compound, case, theory, remark, "average adatom–adatom binding energy per atom of the cluster, isolated-adatom reference (positive = attractive) [eV]", energy required to detach a single atom from the cluster onto the bare surface as an isolated adatom [eV], energy per atom relative to the bulk metal [eV], "cohesive energy per atom of the adsorbed cluster, including its bonding to the surface, vs. free atoms (positive = bound) [eV]"
"2-atom W cluster on TiN(111), with a full layer of O in the places of the next N, and H on one O in three", "lowest-energy isomer identified, without surface reaction", DFT (PBEsol), the same calculation in r2SCAN+rVV10 missed its lab check; rests on an intact structure that is metastable against reacting with the surface; an idealized termination, 0.31, 0.63, 5.17, 3.97